* H1 Mo1 O3 in Cmc2_1: rev-vdW-DF2 calculated density 4.57 g/cm^3, energy above the lowest-energy combination of other phases 128 meV atom⁻¹